First-principles data

compound & symmetry & system & functional & remark & result \\
\hline
C2 Cu1 N3 & Pnma & - & DD-RSH-CAM & - & computed band gap 5.6 eV \\
Al1 As6 Ga3 In2 & C222 & (001) plane strained biaxially by -1.5% & TM & - & energy relative to the unstrained cell 3.775 meV/atom; mean in-plane stress, positive in tension -1.423 GPa \\
Sn3Ge7Si6 & R3m & - & r²SCAN & - & computed band gap 0.0 eV \\
Cl6 Na1 Sm1 Tl2 & Fm-3m & - & PET-OMat-S (machine-learned potential) & without LO-TO splitting & highest zone-center phonon 284 cm⁻¹ \\
Cd2MgSSe2 & P-3m1 & - & r²SCAN & - & electron effective mass 0.24 electron masses \\
Mg1 Re1 S4 & Cmmm & - & r²SCAN & - & magnetic moment 0.2 μB per atom \\
Mg1 S1 Se4 Zn4 & I-4m2 & - & GGA-PBEsol & - & lowest optical phonon at the zone centre (negative if imaginary) 45.07 cm⁻¹ \\
Co1 Cu4 Pt5 & P4/mmm & - & HSE & - & computed band gap 0.0 eV \\